| crystal | space group | case | method | remark | e²qQ/h (⁹¹Zr) [MHz] | spin density integrated over the atom's Voronoi cell [electrons] |
|---|---|---|---|---|---|---|
| HfZrO4 | Pc | Sr atom occupying a Hf lattice site complexed with a Ti atom occupying a Hf lattice site (SrHf–TiHf), polar orthorhombic phase, Hf and Zr in alternate (001) planes, charge -1, spin 1/2, about C1 symmetry, nucleus: Zr with 7 O at 2.02 to 2.30 Å, 3.97 Å from the atom with the most spin | DD-PBE0 on HSE06 geometries | this charge is never the stable one | 22.5 | 0.009 |